First-principles data

formula, case, method, remark, ⁶⁷Zn quadrupolar coupling constant C_Q [MHz], asymmetry ηQ of the quadrupole coupling tensor
amorphous gallium-zinc oxide (1:2 Ga:Zn), "Zn atom (bonded to 5 O; 4.00 Å from the defect) at interstitial H (charge -1; as H on metal; nearest metals Zn at 1.6 Å, Zn at 1.7 Å, Ga at 2.5 Å, Zn at 2.9 Å and Zn at 2.9 Å)", r2SCAN, "such values missed their lab check; a learned potential made the glass; usually not the lowest form at this charge; includes a lasting rearrangement of the glass; the sign means little, as η is near 1", 30.5, 0.94